First-principles data

* reaction N(CH3)2* + HI* → HN(CH3)2* + I* on Mo(110): optB88-vdW//rev-vdW-DF2 (remark: the same calculation in rev-vdW-DF2 missed its lab check; probably too high; no saddle, as the path falls straight to the products) energy of the proposed path's top above the separately adsorbed reactants 0.63 eV